Formula  Symmetry  System  Method  E_f [eV]
IrZnIn2  P6_3/mmc  neutral indium monovacancy (VIn), 32-site supercell, all Δμ = 0 relative to the elemental phases  r²SCAN  -0.01